Crystal & System & Functional & Remark & Result \\
\hline
dissociation step Mo(PF$_3$)$_4$(ad) → Mo(PF$_3$)$_3$(ad) + PF$_3$(ad) on β-Mo$_2$N(001) with mixed Mo/N termination & - & rev-vdW-DF2 & this method puts whole depositions too far uphill & reaction energy with each species adsorbed separately -0.03 eV \\
Si(100)-(2×1), with one F on each dimer atom & etch step (*Si)2CF2 + HF(g) → (*Si)CHF2 + *SiF (HF breaking the C-Si back bond; once the site has reacted with 1 F2; C in place of the reacting Si atom), 1.18 nm² cell & HSE06-D3(BJ)//r2SCAN+rVV10 & not checked against measurements & reaction energy from separated reactants to product at the most favorable site found -1.19 eV \\
α-cristobalite SiO2(101) with 4.9 NH2 per nm² & etch step (*O)3Si(NH2) + HCl(g) → (*O)2SiCl(NH2) + *OH (HCl breaking the Si-O back bond), 1.63 nm² cell & HSE06-D3(BJ)//r2SCAN+rVV10 with a ωB97M-V cluster correction & not checked against measurements; the surface is metastable, as it has a lower form & product energy relative to the separated reactants 0.79 eV \\
dissociation of adsorbed CH$_3$CH$_2$OH into adsorbed CH$_3$CHOH and H on CO-precovered Mo(110) (10.7 CO per nm²) & surface cell area 1.12 nm² & RPBE//rev-vdW-DF2 & not checked against measurements; includes a transfer of charge that depends on the cell, and is probably overstated & reaction energy with each species adsorbed separately -0.55 eV \\
decomposition of Si$_3$H$_8$* to SiH$_3$SiH$_2$* + SiH$_3$* on PF$_3$-covered Co/Si-terminated CoSi(100) at 4.3 PF$_3$/nm² & surface cell area 1.17 nm² & rev-vdW-DF2 & not checked against measurements & reaction energy with each species adsorbed separately -0.66 eV \\
β-Si3N4(0001) with 6.0 NH2 and 6.0 NH per nm² & reaction N-H* + N-Si(NH2)3* → (N)2Si(NH2)2* + NH3 (condensation; following N-H* + SiCl4 → N-SiCl3* + HCl and then N-SiCl3* + NH3 → N-SiCl2(NH2)* + HCl and then N-SiCl2(NH2)* + NH3 → N-SiCl(NH2)2* + HCl and then N-SiCl(NH2)2* + NH3 → N-Si(NH2)3* + HCl; the grafted Si is bonded to one NH of the surface), 1.50 nm² cell & HSE06-D3(BJ)//r2SCAN+rVV10 & not checked against measurements; the by-product is still bonded & reaction energy to the adsorbed products, before desorption 1.67 eV \\
dissociation of adsorbed CH$_2$CH into adsorbed C$_2$H$_2$ and H on Ir(100) & - & RPBE//rev-vdW-DF2 & not checked against measurements & reaction energy with each species adsorbed separately -0.74 eV \\
the reaction Al(N(CH3)2)2Cl* → Al(N(CH3)2)Cl* + N(CH3)2* on Al/Ru-terminated RuAl(110) & - & rev-vdW-DF2 & this method puts whole depositions too far uphill & reaction energy with each species adsorbed separately 0.39 eV \\
splitting of AlH(CH$_3$)$_2$* into AlH(CH$_3$)* and CH$_3$* on the aluminum-terminated (001) face of theta-CuAl$_2$ after preadsorption of 6.8 iodine atoms per square nanometer & surface cell area 1.46 nm² & RPBE//rev-vdW-DF2 & this method puts whole depositions too far uphill; the surface itself rearranges; an adsorbed state may be short-lived & reaction energy with each species adsorbed separately 0.12 eV \\
hydroxyl-covered β-Ga$_2$O$_3$(010) surface bearing 5.8 terminal and 5.8 bridging OH groups nm⁻² & reaction O-Ga(NMe2)2* + H2O → O-Ga(NMe2)(OH)* + HNMe2 (co-reactant's ligand exchange; following O-H* + Ga(NMe2)3 → O-Ga(NMe2)2* + HNMe2; the grafted Ga is bonded to one O and one OH of the surface), 1.37 nm² surface cell & RPBE//r2SCAN+rVV10 & not checked against measurements; other bonds change too & reaction energy from separated reactants to separated products -0.74 eV; product desorption energy -0.62 eV \\
step in which adsorbed CH$_2$CH(CH$_2$)O and adsorbed O react to give adsorbed CH$_2$CH(CH)O and adsorbed OH on Pt(111) & - & optB88-vdW//rev-vdW-DF2 & not checked against measurements & reaction energy with each species adsorbed separately 0.62 eV \\
reaction MoH* + H* → Mo* + H2* on Mo/Si-terminated tetragonal MoSi2(110) & - & RPBE//rev-vdW-DF2 & this method puts whole depositions too far uphill & reaction energy with each species adsorbed separately 0.13 eV \\
the reaction Al(CH3)3Cl* + Cu* → Al(CH3)2Cl* + Cu(CH3)* on Al/Cu-terminated η2-CuAl(001) (axes b < c < a) & - & rev-vdW-DF2 & this method puts whole depositions too far uphill & reaction energy with each species adsorbed separately -0.80 eV \\
the reaction CH2N(CH)CH2CH2N* → CHN(CH)CH2CH2N* + H* on Co/Si-terminated CoSi2(110) & - & RPBE//rev-vdW-DF2 & not checked against measurements & reaction energy with each species adsorbed separately -0.03 eV \\
the reaction Hf(MeCp)2* → Hf(cyclo[C(CH2)CHCHCHCH])(MeCp)* + H* on Hf/N-terminated HfN(100) & - & r2SCAN+rVV10//rev-vdW-DF2 & this method puts whole depositions too far uphill; an adsorbate's ring lies on the surface, and has nearly left its metal & reaction energy with each species adsorbed separately -1.26 eV \\
Co(0001) with 1.2 F per nm² on its terrace & etch step *Co + *F → CoF(g) (the Co is an adatom, and takes F from the terrace), 0.84 nm² cell & r2SCAN+rVV10 & not checked against measurements; the open-shell product is less sure & reaction energy to the separated products 3.72 eV; E$_{des}$ of the gaseous product 3.71 eV \\